Simulation summary

formula & symmetry & functional & G0W0 electron lifetime at 15 eV above the CBM [fs] \\
\hline
monoclinic V2O5 & C2/m & G0W0@r2SCAN & 1.18 \\